We ran r2SCAN+rVV10 on tricarbonyl(trimethylenemethane)ruthenium adsorbed on a full inhibitor layer of (dimethylamino)trimethylsilane (bound by SiMe3(NMe2) → SiC3H9* + C2H6N*; 1.1 per nm²), less one molecule per cell, on O-precovered Mo(110) (θ = 0.5 ML, threefold hollows, 2×1 structure) (A = 1.82 nm² per cell) and found that its shortest distance from the molecule's C to the surface's Mo is 3.27 Å, its height of the precursor's Ru above the undisturbed layer's top heavy atom is 1.3 Å and its net Bader charge of the adsorbed molecule is 0.01 e.